{"compound": "the gas-phase dissociative ionization e⁻ + IrO2Br → IrO2 + Br⁺ + 2 e⁻", "method": "PBE0-D3(BJ)//ωB97X-D3(BJ)", "remark": "not checked against measurements", "thermochemical threshold at 0 K [eV]": 14.80}
{"compound": "AlCl3 adsorbed on Cu(100), with half a layer of Cl in fourfold hollows (c(2×2))", "system": "undissociated, 0.99 molecules/nm²", "method": "r2SCAN+rVV10", "net Bader charge of the adsorbate [e]": 0.01, "ΔWF on adsorption [eV]": 1.00}
{"compound": "aqueous cleavage of the Sn-O bond of Sn(OH)3-OIn(OH)2(H2O) (a cluster model of an oxide of In, Ga, Zn or Sn, such as IGZO or ITO) by H3PO4", "system": "3 extra explicit H2O, [etchant] = 1 M, incoming ligand coordinates to the metal first", "method": "ωB97M-V/SMD//B3LYP-D4", "remark": "this method missed its lab check; includes the metal's uptake of water; the metal may hold too few waters; forms with a further bridge, which can be much lower, were left out", "electronic energy of the reactant complex relative to the isolated reactants [kJ mol⁻¹]": -205.0, "electronic energy of the first transition state (Sn-O bond formation) relative to the separated reactants [kJ mol⁻¹]": -177.1, "electronic energy of the 1st intermediate (target bond intact, non-water ligand added to the metal) minus the sum of the electronic energies of the isolated reactants [kJ mol⁻¹]": -221.6, "E_elec of the Sn–O bond-forming transition state TS2 relative to the sum of the isolated reactant energies [kJ mol⁻¹]": -198.8, "electronic energy change from separated reactants to the second intermediate, in which the metal has gained a ligand other than water and the bond is still intact [kJ mol⁻¹]": -219.6, "ΔEel of the Sn–O bond-breaking transition state TS3 vs. separated reactants [kJ mol⁻¹]": -151.8}
{"compound": "bare RuO2(110)", "system": "surface O atom (bonded to 3 Ru; 2.4 Å below the surface's top heavy atom; one of 6 alike)", "method": "r2SCAN on r2SCAN+rVV10 geometries", "initial-state Bader charge of O (no core hole) [e]": -0.89, "final-state Bader charge of O, including the core-hole charge [e]": -0.66}
{"compound": "O-covered Mo(110) (0.50 ML, threefold sites, 2×1)", "system": "Al atom (bonded to 3 Cl, and to O of the surface) of intact adsorbed AlCl3, θ = 0.89 nm⁻²", "method": "r2SCAN on r2SCAN+rVV10 geometries", "remark": "at best metastable, as a reacted form is lower", "initial-state Bader charge of Al (no core hole) [e]": 2.41, "final-state Bader charge of Al, including the core-hole charge [e]": 2.58, "core-hole-induced increase in the adsorbate's Bader electron count (overestimates CT)": 0.48}
{"compound": "gas-phase dissociative ionization e⁻ + InMe2(NH3) → InMe2⁺ + NH3 + 2 e⁻", "method": "r2SCAN-D4//ωB97X-D3(BJ)", "remark": "not checked against measurements", "thermochemical threshold at 0 K [eV]": 6.43}
{"compound": "B at the Mo(110)/Ru(0001) coincidence interface", "system": "1.05 nm² of interface per solute atom, supercell with 15:16 surface cells, rotation angle 24.7°, in-plane strains in Ru of 3% and 0.9%", "method": "RPBE", "remark": "the same calculation in r2SCAN missed its lab check; an idealized interface, with no sites tried inside the Ru", "ΔW_sep per solute atom (Rice-Wang), solute on the Mo fracture surface, negative for embrittlement [eV]": 0.25}
{"compound": "bare (110) face of tungsten", "system": "reaction C6H6N* + H2 → aniline + H* at a full inhibitor layer of aniline (bound by aniline → C6H6N* + ½ H2; 2.0 per nm²), cell footprint 1.48 nm², gas pressure set to 10 Pa", "method": "transition-state theory on r2SCAN+rVV10", "remark": "this method missed its lab check on layers' densities and losses", "Arrhenius activation energy for desorption of the gaseous product at 250 °C [eV]": 3.23, "log10 of the frequency factor for desorption of the gaseous product in s⁻¹ at 250 °C": 20.3, "log10 k in s⁻¹ for the product desorption step at 250 °C": -10.8}
{"compound": "a-InGaZnO4 obtained at a quenching rate of 270 K ps⁻¹", "system": "O atom (bonded to 1 Ga and 3 Zn; 3.91 Å from the defect) at an O vacancy holding one H (charge +1; as H on metal; the missing O was bonded to 2 In, 1 Ga and 1 Zn; nearest metals In at 2.0 Å, Zn at 2.2 Å, In at 2.8 Å, Ga at 3.3 Å and Ga at 3.5 Å)", "method": "r2SCAN", "remark": "not checked against measurements; a learned potential made the glass; includes a lasting rearrangement of the glass; without the cell's charged background, about 0.2 eV higher per unit of positive charge; with the core hole its sign may differ", "initial-state oxygen 1s core-electron binding energy minus its mean value in the film without defects [eV]": -0.06, "O 1s binding energy shift without final-state effects, relative to the same atom in the absence of the defect [eV]": -0.01}
{"compound": "the transition state of the gas-phase silylation Rh(CH2CHCH2)(CO)2 + Si2H6 → Rh(SiH3)(CO)2 + SiH3CH2CHCH2", "system": "singlet path, step 2 of 2", "method": "ωB97X-D3(BJ)", "length of the Rh–C bond that is cleaved in the reaction [Å]": 2.20, "MBO(Rh–C) for the bond broken during the reaction": 1.28, "internuclear distance R(Si-Si) of the bond that undergoes scission [Å]": 3.19, "Mayer bond index of the scissile Si–Si bond": 0.06, "Rh–Si distance (bond formed in the reaction) [Å]": 2.36, "bond order (Mayer) of the Rh–Si bond formed on going from reactants to products": 0.77}
{"compound": "twin boundary on the (314) plane of β-Sn", "method": "r2SCAN", "remark": "not checked against measurements; r2SCAN puts another bulk phase lower; a lower structure may exist; may depend on the cell's size", "W_sep [J m-2]": 0.70}
{"compound": "β-Si3N4(0001) covered with NH2 (6.0 nm⁻²) and NH (6.0 nm⁻²)", "system": "band of the rock of NH2 bonded to Si (one mode per cell) at the reacting site after the step N-H* + SiH3(NiPr2) → N-SiH3* + HNiPr2, 1.5 nm² supercell", "method": "r2SCAN+rVV10", "remark": "such values missed their lab check in r2SCAN+rVV10; the product may have lower forms; less sure, as it couples to atoms that were held", "ω_harm [cm⁻¹]": 852, "harmonic frequency ω of the deuterated analog (D for H) [cm⁻¹]": 645}
{"compound": "periclase (MgO)", "system": "point defect Be_Mg", "method": "DD-RSH-CAM", "remark": "the host's gap may be too wide", "(+1/0) charge transition level above the VBM [eV]": 1.67, "(+1/0) charge transition level below the CBM [eV]": 6.85}
{"compound": "Pca2₁ Hf0.5Zr0.5O2 with Ca on 6.25% and W on 6.25% of the cation sites", "system": "relaxed lattice parameters and positions (zero stress), one Hf14Zr14Ca2W2O64 SQS, no configurational averaging", "method": "r2SCAN+rVV10", "Ca effective coordination number": 6.7, "d_mean(Ca), bond length [Å]": 2.295, "Hf effective coordination number": 6.6, "d_mean(Hf), bond length [Å]": 2.128, "Zr effective coordination number": 6.6, "d_mean(Zr), bond length [Å]": 2.142}
{"compound": "polar o-phase (Pca21) ZrO2 (111) layer between two grounded Si-terminated NiSi2 (111) contacts", "system": "thickness = 6 cation planes, misfit strain applied to the fluorite-type NiSi2 electrodes, abrupt interfaces and a single domain assumed, polarization w.r.t. nonpolar cubic fluorite", "method": "LDA on r2SCAN+rVV10 geometries", "remark": "the same calculation in HSE06 missed its lab check; the electrode is strained by up to 5.6%", "n-type Schottky barrier with polarisation pointing away from the interface [eV]": 0.62, "conduction-band offset from the electrode Fermi level (P toward the interface) [eV]": 0.97, "depth of the valence-band maximum below the electrode Fermi level (P away from the interface) [eV]": 3.18, "hole injection barrier at the electrode to which the polarization points [eV]": 2.83}
{"compound": "H-terminated Si(100)-(2×1), one H per surface dimer atom", "system": "reaction SnCl4 → SnCl3* + Cl* (opening one of the surface's Si-Si bonds), 1.18 nm² surface unit cell", "method": "r2SCAN+rVV10", "remark": "not checked against measurements; other bonds change too", "reaction energy with the products still adsorbed, referenced to the separated reactants [eV]": -0.91}
{"compound": "pristine m-HfO2(-111)", "system": "ordered monolayer of the sulfonic acid C4H10O3S (R-SO3H → RSO3* + H*, R = butyl, H* on a surface anion), molecular coverage 2.29 nm⁻², 1 per periodic cell", "method": "rev-vdW-DF2", "remark": "this kind of calculation missed its lab check; such changes were mostly too negative", "coating-induced work function change Δφ from the vacuum level shift under flat-band conditions [eV]": -1.34}
{"compound": "Mg-doped tetragonal (P42/nmc) ZrO2 with Mg on 6.25% of cation sites and compensating vacancies on 3.12% of O sites", "system": "relaxed lattice parameters and positions (zero stress), one Zr30Mg2O62 SQS, no configurational averaging", "method": "PBEsol", "remark": "not checked against measurements", "shortest lattice parameter of the pseudocubic cell [Å]": 5.067, "intermediate pseudo-cubic cell parameter [Å]": 5.071, "pseudocubic long-axis length [Å]": 5.145}
{"compound": "gas-phase dissociative ionization e⁻ + Ti(NMe2)2(OH) → Ti(NMe2)2⁺ + OH + 2 e⁻", "method": "r2SCAN-D4//ωB97X-D3(BJ)", "remark": "not checked against measurements", "thermochemical threshold at 0 K [eV]": 10.95}
{"compound": "gas-phase reaction Mo(CO)5(N2) → Mo(CO)5 + N2", "method": "CCSD(T)//PBE0-D3(BJ)", "bond-breaking enthalpy at 298 K [kJ mol⁻¹]": 81.1}
{"compound": "W(CO)6 precursor or reactant on an unpassivated cubic TaN (100) surface, distorted", "system": "undissociated, 0.65 molecules/nm²", "method": "r2SCAN+rVV10", "remark": "a lower magnetic state wasn't used; the thin slab distorts; the surface is metastable, as it has a lower form", "deformation energy of the substrate [eV]": 3.13, "deformation energy of the adsorbate [eV]": 4.02, "interaction energy between the deformed adsorbate and the deformed surface [eV]": -10.62, "dispersion component of the adsorption energy from the nonlocal correlation functional [eV]": -0.98}
{"compound": "SiF2CH3 adsorbed on the Ir (111) facet", "method": "RPBE//rev-vdW-DF2", "remark": "the same calculation in rev-vdW-DF2 missed its lab check", "formation energy ΔEf with respect to gaseous CH4, SiH4, HF and H2 [eV]": -2.70}
{"compound": "GaN with dual cation substitution by Mg (12.5%) and Ti (12.5%) in the layered-hexagonal (h-BN-type) phase, layers held planar", "system": "relaxed lattice parameters and positions (zero stress), one Ga36Mg6Ti6N48 SQS, no configurational averaging", "method": "HSE06 on r2SCAN+rVV10 geometries", "remark": "this method missed its lab check", "calculated energy gap (counting any defect levels) [eV]": 2.59}
{"compound": "the aqueous cleavage of the Si-N bond of SiF2-NH in the ring SiF2NH(SiH2NH)2 (a cluster model of silicon nitride) by acid hydrolysis with H3O⁺", "system": "3 further explicit waters, etchant at 1 mol/L, associative path", "method": "ωB97M-V/SMD//B3LYP-D4", "remark": "this method missed its lab check; ωB97M-V's Si-N barriers are far below those from measured etch rates", "gas-phase electronic contribution to ΔG‡ at 25 °C [kJ mol⁻¹]": -29.7, "continuum solvation term of the activation Gibbs energy ΔG‡ at 25 °C [kJ mol⁻¹]": 11.2, "ZPE contribution to ΔG‡ at 25 °C [kJ mol⁻¹]": 13.5, "finite-temperature enthalpy correction to the Gibbs free energy barrier (without ZPVE) at 25 °C [kJ mol⁻¹]": -7.7, "−TΔS contribution to ΔG‡ at 25 °C [kJ mol⁻¹]": 71.1}